DFT results

initially bare monoclinic HfO2(-111), after adsorbing 10.7 HCl per nm², 1.31 nm² cell by r2SCAN+rVV10 (remark: a rebuilt layer, which a real surface needn't reach; from a provisional projection) => average H–O ICOHP of added H bonded to 1 O -8.75 eV, mean H-O bond order (ICOBI) for added H bonded to 1 O 0.70
initially bare rutile TiO2(110) surface at HBr coverage of 0.9 nm⁻², 1.15 nm² cell by r2SCAN+rVV10 (remark: from a provisional projection; sensitive to the slab's thickness) => average H–O ICOHP of added H bonded to 1 O -9.16 eV, mean H-O bond order (ICOBI) for added H bonded to 1 O 0.75